formula; symmetry; case; method; result
Cs2ScGaF6; Pm; -; r²SCAN; ρ 3.97 g/cm³
ScMnCo2; Fm-3m; -; GGA-PBE; "ρ 6.80 g/cm³; formation energy ΔE_cp relative to the most competing phases 107 meV/atom; cohesive energy (E_coh) 4.68 eV atom⁻¹; density of states at the Fermi level 0.51 per eV per atom"
tetragonal KNi2P2; I4/mmm; -; r²SCAN; "ρ 3.93 g/cm³; formation energy ΔE_cp relative to the most competing phases 31 meV/atom; cohesive energy (E_coh) 3.95 eV atom⁻¹; density of states at the Fermi level 0.46 per eV per atom"
cubic Li2ScAl; Fm-3m; -; GGA-PBE; "ρ 2.11 g/cm³; formation energy ΔE_cp relative to the most competing phases 63 meV/atom; cohesive energy (E_coh) 2.85 eV atom⁻¹; density of states at the Fermi level 0.28 per eV per atom"
Cs4SbBr; P4/mmm; -; r²SCAN+rVV10; "ρ 3.63 g/cm³; formation energy ΔE_cp relative to the most competing phases 69 meV/atom; cohesive energy (E_coh) 2.23 eV atom⁻¹"
monoclinic Ca2ReN3; C2/c; spin-paired calculation; GGA-PBE; "ρ 4.16 g/cm³; cohesive energy (E_coh) 5.33 eV atom⁻¹"
CuCoO2 delafossite; -; -; r²SCAN; "ρ 6.56 g/cm³; formation energy ΔE_cp relative to the most competing phases -57 meV/atom; cohesive energy (E_coh) 4.69 eV atom⁻¹"
monoclinic Ti4Be3Si3; P2_1/m; -; r²SCAN; "ρ 3.85 g/cm³; formation energy ΔE_cp relative to the most competing phases 59 meV/atom; cohesive energy (E_coh) 4.97 eV atom⁻¹; density of states at the Fermi level 0.43 per eV per atom"